Calculated properties

Si substituting for C close to the interface between SiO2 and 4H-SiC(1-100), 0.7 Å into the 4H-SiC from interface 1, at a site bonded to 4 Si / HSE06 hybrid DFT (remark: one site in one model; includes a wider rearrangement of the stack; this method missed its lab check) / (+2/+1) charge transition level above the VBM of 4H-SiC 0.65 eV / +2/+1 transition level below the CBM of 4H-SiC 2.49 eV / (+2/+1) charge transition level above the a-SiO2 VBM 2.80 eV / (+2/+1) charge transition level below the CBM of amorphous SiO2 4.68 eV